At the ωB97X-D3(BJ) level, gaseous SiCl3(Me-amd)⁻ (doublet, anion of: trichloro(N,N'-dimethylacetamidinato)silane) shows a smallest angle subtended at silicon by its chlorine and nitrogen neighbours of 93 deg, a θ_max(Cl–Si–N) of 164 deg and an angle between two Si–N bonds of 73 deg.